The (11-20) face of CuPt-ordered GaAs0.5Sb0.5 (R3m) (film 8.3 angstroms in thickness) was studied in PBEsol, where its electron affinity equals 4.00 eV.

A Fe atom occupying a Mo lattice site (Fe_Mo) in a sheet of MoS2 (doped with 25% iron) was studied in PBE, where its calculated widest gap near the Fermi level equals 0.315 eV and its calculated gap between filled and empty levels equals 0.034 eV.

Within PBEsol, Ti2N2O (Cmc21) is found to have a shear modulus (Hill average) of 27.99 GPa, a Young's modulus (Hill average) of 76.90 GPa, a Poisson's ratio (Hill average) of 0.374, a longitudinal speed of sound in a polycrystal of 6.971 km/s and a transverse speed of sound in a polycrystal of 3.130 km/s.

Within rev-vdW-DF2, an isolated sheet of SnBiSbTe4 (C2/m) (1L) is found to have a calculated smallest direct gap of 0.902 eV.

AlB2-type CrB2 (P6/mmm) was studied in PBE, where its net moment equals 0.26 μB per atom.

Within PBEsol, the (010) surface of Al2Ga2P2AsSb (Cm) (4.0 Å film) is found to have an electron affinity of 3.78 eV.

The (010) face of Li2TiO3 (C2/c) (film 12.8 angstroms in thickness) was studied in rigid-ion Morse (force field), where its surface energy equals 2.12 J/m².

Within HSE06, a S atom occupying an As lattice site (S_As) in ordered Ga0.5Al0.5P0.5As0.5 (P3m1) (substitution level 1/9) (remark: doubtful) is found to have a net spin moment of the cell of 0.000 μB and a largest spin moment on one atom of 0.000 μB.